{"formula": "diamond cubic elemental silicon", "case": "(Pt_Si–Al_Si) defect complex, charge 0, spin 1/2, about C1 symmetry, nucleus: Si with 4 Si at 2.35 to 2.36 Å, 3.77 Å from the atom with the most spin", "xc": "DD-PBE0 on HSE06 geometries", "remark": "the isotropic part lacks core polarization", "²⁹Si isotropic hf coupling (Axx + Ayy + Azz)/3 [MHz]": -18.6, "anisotropic part b of the silicon-29 hyperfine interaction (where A∥ = a + 2b) [MHz]": -4.16}
{"formula": "amorphous InGaZnO₄ with 6.9 OH groups/nm²", "case": "Ga atom (in CH4GaO; bonded to C and O, and to 2 O of the surface) of the adsorbed product of the step O-GaMe2* + H2O → O-GaMe(OH)* + CH4 (earlier: GaMe3 binds at O-H and loses Me as CH4), coverage = 0.86/nm2", "xc": "r2SCAN ΔSCF on r2SCAN+rVV10 geometries", "remark": "its lab check passed, but had no case like this; one small patch, and a learned potential made the glass; the surface is metastable, as it has a lower form; the product may have lower forms", "Ga 2p3/2 CLS relative to the substrate component [eV]": 0.72, "initial-state contribution to the substrate-referenced gallium 2p3/2 binding-energy shift [eV]": 0.44, "final-state contribution to the Ga 2p3/2 core-level shift relative to the substrate peak [eV]": 0.28}